{"formula": "amorphous InGaZnO4", "case": "O atom (bonded to 1 Ga and 2 Zn; to 1 In, 1 Ga and 2 Zn without the defect; 3.58 Å from the defect) at interstitial H (charge -1; as H on metal; nearest metals Zn at 1.7 Å, Zn at 1.8 Å, Ga at 3.0 Å, Ga at 3.0 Å and Zn at 3.2 Å)", "xc": "HSE06 on r2SCAN geometries", "remark": "such values missed their lab check; a learned potential made the glass; usually not the lowest form at this charge; the sign means little, as η is near 1", "NQCC C_Q for ¹⁷O [MHz]": -2.53}